{"compound": "Ba2CeO8", "space_group": "I-42m", "method": "DFT-r2SCAN", "formation energy per atom [eV per atom]": -1.96}
{"compound": "Co8Fe6NaSb2", "space_group": "P4/mmm", "method": "DFT-r2SCAN", "remark": "the magnetic order is undecided", "magnetic moment [μB per atom]": 1.80}
{"compound": "GaHoO3", "space_group": "P63cm", "method": "DFT-r2SCAN", "modulus of elasticity in shear [GPa]": 83, "Young's modulus E [GPa]": 216}
{"compound": "pyrochlore Lu2V2O7", "space_group": "Fd-3m", "system": "(211) surface, on: anion", "method": "r²SCAN+U", "E_ads(H) on an anion [eV]": -1.04}
{"compound": "VReTe2O12", "space_group": "P21", "method": "r²SCAN+rVV10", "magnetic moment [μB per atom]": 0.00}
{"compound": "KO4Sc3(0001)", "space_group": "R-3m", "method": "DFT-r2SCAN", "work function [eV]": 2.87}
{"compound": "AsK3O8V2", "space_group": "P1", "method": "DFT-r2SCAN", "compression modulus [GPa]": 28}
{"compound": "AsBr3Cd2Cs2", "space_group": "P-4m2", "method": "r²SCAN+rVV10", "compression modulus [GPa]": 24}
{"compound": "MnO4Ti", "space_group": "P21/m", "method": "r²SCAN+U", "modulus of elasticity in shear [GPa]": 68, "Young's modulus E [GPa]": 175}
{"compound": "RaS4W", "space_group": "P4/nbm", "method": "DFT-r2SCAN", "calculated electronic band gap [eV]": 1.43}
{"compound": "GePtTe40Zn38", "space_group": "Pm", "method": "r²SCAN+rVV10", "calculated electronic band gap [eV]": 0.18}
{"compound": "Fe16GeRb4Te19(150)", "space_group": "C2", "method": "DFT-r2SCAN", "remark": "may be polar", "surface energy σ [J/m²]": 0.33}
{"compound": "La2MgSi2", "space_group": "P4/mbm", "system": "compare: mixture", "method": "LDA against the same mixture relaxed again", "LDA decomposition energy (compound minus competing-phase mixture) [meV per atom]": -45}
{"compound": "CsLi3Ba4As3", "space_group": "P-6m2", "system": "(0001) surface", "method": "r²SCAN+rVV10", "surface energy σ [J/m²]": 0.20}
{"compound": "Al3Si", "space_group": "Pm-3m", "system": "(111) surface", "method": "RPBE", "oxygen adsorption energy calculated with the RPBE functional [eV]": -1.67}
{"compound": "SrPtO3", "space_group": "Pbca", "system": "(010) surface", "method": "G0W0@r²SCAN, with the vacuum from r²SCAN", "quasiparticle ionisation energy (IE) from G_0W_0 [eV]": 5.17, "depth of the G0W0 quasiparticle conduction band edge below the vacuum level [eV]": 1.21}
{"compound": "MgPdTeO6", "space_group": "P42nm", "system": "(110) surface", "method": "DFT-r2SCAN", "surface energy σ [J/m²]": 1.28}
{"compound": "Cu47Ge6Pd", "space_group": "P1", "method": "DFT-r2SCAN", "theoretical density [g/cc]": 9.12, "formation energy with respect to competing phases [meV per atom]": 13, "atomisation energy per atom [eV per atom]": 3.90, "density of states at the Fermi energy [per eV per atom]": 0.28}
{"compound": "N7Sn8Ti13", "space_group": "R3m", "method": "DFT-r2SCAN", "theoretical density [g/cc]": 6.60, "formation energy with respect to competing phases [meV per atom]": 37, "atomisation energy per atom [eV per atom]": 5.41, "density of states at the Fermi energy [per eV per atom]": 0.73}
{"compound": "B72Mg35Th", "space_group": "Amm2", "method": "DFT-r2SCAN", "formation energy per atom [eV per atom]": -0.11}
{"compound": "I3InZn", "space_group": "P42/nmc", "method": "r²SCAN+rVV10", "E_exf [meV Å⁻²]": 16.0}
{"compound": "AsIrSe", "space_group": "R-3", "method": "G0W0@r²SCAN (with r²SCAN's spin-orbit coupling added)", "smallest direct bandgap in single-shot GW (G₀W₀) with spin–orbit effects [eV]": 1.49, "smallest vertical gap minus band gap by single-shot GW including spin-orbit effects [eV]": 0.24}
{"compound": "Ho3Cu3AlSi2", "space_group": "P-62m", "method": "DFT-r2SCAN", "volume per atom [Å3/atom]": 18.0}
{"compound": "Ca3Cu12O16Sn", "space_group": "C2/m", "method": "DFT-HSE06", "remark": "the magnetic order is undecided", "magnetic moment [μB per atom]": 0.06}
{"compound": "Al2TaTi", "space_group": "Pmmn", "method": "DFT-r2SCAN", "spin polarization of the current (negative for minority spin) [%]": 0.00, "minimum directional plasma frequency [eV]": 3.05, "plasma frequency maximized over polarization directions [eV]": 5.06, "ρλ [10⁻¹⁶ Ω m²]": 13.3, "minimum ρλ over the transport axes [10⁻¹⁶ Ω m²]": 8.3, "resistivity–mean free path product along the least favorable axis [10⁻¹⁶ Ω m²]": 21.7}
{"compound": "Sc20O19", "space_group": "I4/m", "system": "(120) surface", "method": "r²SCAN+rVV10", "surface energy σ [J/m²]": 1.31}
{"compound": "Hf5N4Sc", "space_group": "C2/m", "method": "DFT-r2SCAN", "volume per atom [Å3/atom]": 13.9}
{"compound": "AsC4HfNb2Ti2", "space_group": "R-3m", "method": "DFT-r2SCAN", "calculated electronic band gap [eV]": 0.00}
{"compound": "O12SbW2Y3", "space_group": "P2", "method": "DFT-r2SCAN", "modulus of elasticity in shear [GPa]": 65, "Young's modulus E [GPa]": 169}
{"compound": "Ga2NaPt(0001)", "space_group": "P-3m1", "method": "r²SCAN+rVV10", "work function [eV]": 1.89}
{"compound": "AgOPTh", "space_group": "R-3m", "method": "DFT-r2SCAN", "formation energy per atom [eV per atom]": -1.99}
{"compound": "CsIr4Ga3", "space_group": "P4/mmm", "method": "r²SCAN+rVV10", "formation energy per atom [eV per atom]": 0.09}